Simulation summary

compound  symmetry  system  theory  result
Mg6Sn2O  P-3m1  -  SevenNet-l3i5 (machine-learned potential)  C44 18.60 GPa; highest Gamma-point phonon wavenumber of the calculated cell 407.1 cm^-1; Poisson's ratio ν<sub>H</sub> in the Hill approximation 0.379; v<sub>L</sub> (polycrystal) 4.764 km/s; aggregate shear-wave velocity V<sub>S</sub> 2.107 km/s; Debye temperature Θ<sub>D</sub> from the average sound velocity 265.3 K
Zn<sub>4</sub>Cu<sub>2</sub>Y<sub>3</sub>(001)  No. 12  15.1 Å slab  DFT (r2SCAN)  work function Φ 3.12 eV